- Hf3ZrC4 in Pm-3m: the Boltzmann equation for a metal (r2SCAN, scaled by Ziman's formula, with PBEsol's spin-orbit correction) phonon-limited resistivity at 77 K by Ziman's formula 1.14 μΩ cm
- Y3Sb2Te in I4/mmm: the Boltzmann equation for a metal (r2SCAN, scaled by Ziman's formula, with PBEsol's spin-orbit correction) phonon-limited resistivity at 77 K by Ziman's formula 3.83 μΩ cm
- ZrTaN in P4/nmm: the Boltzmann equation for a metal (r2SCAN, scaled by Ziman's formula, with PBEsol's spin-orbit correction) phonon-limited resistivity at 77 K by Ziman's formula 2.55 μΩ cm
- Y3Bi2Te in I4/mmm: the Boltzmann equation for a metal (r2SCAN, scaled by Ziman's formula, with PBEsol's spin-orbit correction) phonon-limited resistivity at 77 K by Ziman's formula 5.23 μΩ cm